At the PBEsol level, a hafnium substitutional on scandium in cubic Laves phase ScNi2 (1 in 8) (remark: doubtful: the average over energy may be far from the value at the Fermi level itself, and can even change the other way) shows a density of states within about 0.4 eV of the Fermi level of 0.777 states/eV per atom.
At the r2SCAN level, a potassium substitutional on strontium (next to 6 Ba and 8 Sr) in Ba3Sr4 (space group No. 139) (1 in 20) shows a lattice constant a of 5.031 Å, a lattice constant c of 33.37 Å, a mean distance from the doped site to its 14 nearest neighbours of 4.607 Å and a change in volume per atom of 0.899 %.
According to HSEsol, O substituting for N (next to 1 In and 3 Zn) in Zn3In2Ge3N8 (space group Cmm2) (1 in 16) has a density of states within about 0.4 eV of the Fermi level of 0.069 states/eV per atom.
According to PBEsol, the (100) face of SmCu2Sn2 (space group No. 129) (6.6 Å film) has a mean distance to the nearest neighbour of 2.657 Å, a distance between the film's outermost nuclei of 5.150 Å and a shortest distance between two atoms of 2.436 Å.
According to MACE-MPA-0 (machine-learned potential), YInSn (space group No. 156) has a lowest optical phonon at the zone centre (negative if imaginary) of 103.5 cm⁻¹.
According to PBEsol, PdNiF6 (space group No. 148) has a volume of 11.7 Å³ per atom.
At the r2SCAN level, a neutral Sc vacancy in ScZn2BiO6 (space group R3) (40-atom cell) shows a mean outward shift of the defect site's first shell of neighbours of 0.140 Å and a largest shift of a host atom of 0.412 Å.
At the PET-OMat-S+D3(BJ) (machine-learned potential) level, Ag2TeI6 (space group No. 148) shows a bulk modulus of 18 GPa.
At the optB88-vdW level, a palladium substitutional on iridium (12-fold site) in Hf3Ir5B2 (space group No. 127) (5% Pd) shows a density of states within about 0.4 eV of the Fermi level of 0.351 states/eV per atom.
According to PET-OMat-S (machine-learned potential), Sr3MgIn2 (space group No. 123) (remark: doubtful: it relaxed to a cell whose proportions differ from the given one's by over 8%; without LO-TO splitting) has a highest zone-center phonon of 156 cm⁻¹.
According to r2SCAN, the (101) surface of MnAl (space group I41/amd) (13.2 Å film) (remark: doubtful: it includes the strain energy of another functional's geometry) has a surface energy of 2.18 J/m².
At the PET-OMAD-S (machine-learned potential) level, WIr3 (space group No. 59) shows a formation energy of -0.31 eV per atom.
According to PBEsol, a manganese substitutional on cobalt in ScCoTiSi2 (space group No. 12) (1 in 6) has a density of states within about 0.4 eV of the Fermi level of 0.667 states/eV per atom.
According to rSCAN, a neutral Hf vacancy in HfTaC2 (space group R-3m) (28-atom cell, from the pure elements) (remark: doubtful: it includes the strain energy of another functional's geometry) has a formation energy of 6.28 eV.
At the r²SCAN+rVV10 level, a lithium substitutional on copper in Sc2Rh5CuB2 (space group No. 127) (1 in 4) shows a density of states within about 0.4 eV of the Fermi level of 0.438 states/eV per atom.
At the HSE06 level, Nb4WC2N3 (space group No. 156) shows a bulk modulus of 335 GPa.
According to HSE06, the neutral indium vacancy in ordered InP0.5As0.5 (space group No. 156) (36-atom cell) has a density of states within about 0.4 eV of the Fermi level of 0.311 states/eV per atom.
At the HISS level, Si5C (space group P2/m) shows a density of states within about 0.4 eV of the Fermi level of 0.027 states/eV per atom.
According to r2SCAN, an antimony substitutional on tellurium (site 2 of 3) in ordered ZnS0.25Te0.75 (space group No. 160) (1 in 12) (remark: doubtful: the moment doesn't fit the electron count, so bands are partly filled on this k-mesh) has a net spin moment of the cell of 0.556 μB and a largest spin moment on one atom of 0.124 μB.
At the HSE06 level, the (0001) face of Cu3Al (space group No. 194) (8.4 Å film) (remark: doubtful: it includes the strain energy of another functional's geometry) shows a surface energy of 1.34 J/m².
At the HSE06 level, the (11-20) face of ordered In0.75Ga0.25As0.25Sb0.75 (space group No. 160) (4.5 Å film) shows a computed smallest direct gap of 1.949 eV.
According to PBE0, Cd4Zn4SeO7 (space group No. 8) (middle pair) (remark: doubtful) has a computed widest gap near the Fermi level of 0.714 eV and a computed gap between filled and empty levels of 0.714 eV.
At the r2SCAN level, a copper substitutional on palladium (4-fold site) in Y2Pd3RhGe4 (space group No. 21) (1 in 9) shows a density of states within about 0.4 eV of the Fermi level of 0.478 states/eV per atom.
According to MACE-MPA-0 (machine-learned potential), CoPdNi2 (space group P3m1) has an elastic constant C44 of 68.22 GPa, a Poisson's ratio (Hill average) of 0.316, a longitudinal speed of sound in a polycrystal of 5.618 km/s, a transverse speed of sound in a polycrystal of 2.912 km/s and an elastic Debye temperature of 421.0 K.
According to r²SCAN+SOC, the (0001) face of Mg3YCu3 (space group No. 176) (10.9 Å film) has a work function of 3.75 eV.
At the PBEsol+U level, an yttrium substitutional on niobium in rhombohedral potassium metaniobate (1 in 7) shows a net spin moment of the cell of 1.999 μB and a largest spin moment on one atom of 0.179 μB.
At the HSE06 level, ordered In1.5Al0.5NP (space group No. 6) shows a computed band gap of 0.22 eV.
According to r2SCAN, Nb3MoRu2 (space group No. 123) has a lattice constant a of 3.188 Å, a lattice constant c of 9.505 Å, a density of 9.915 g/cm³, a mean distance to the nearest neighbour of 2.731 Å and a shortest distance between two atoms of 2.726 Å.
At the HSE06 level, the (11-20) face of Hf2TiVN4 (space group No. 166) (6.2 Å film) shows a density of states within about 0.2 eV of the Fermi level of 0.377 states/eV per atom.
At the r²SCAN+D3(BJ)-ATM level, S substituting for N in Na5MoNO4 (space group Cmcm) (1 in 4) (remark: doubtful) shows a computed widest gap near the Fermi level of 2.089 eV.
At the PBEsol level, a neutral rhodium-on-magnesium antisite defect in MgRh2Al (space group No. 123) (32-atom cell) shows a density of states within about 0.4 eV of the Fermi level of 0.449 states/eV per atom.
At the r2SCAN level, Si substituting for Ge in Zr3PdAl3Ge2 (space group P31m) (1 in 6) shows a lattice constant a of 6.786 Å, a lattice constant c of 3.918 Å, a mean distance from the doped site to its 9 nearest neighbours of 2.720 Å and a change in volume per atom of -0.656 %.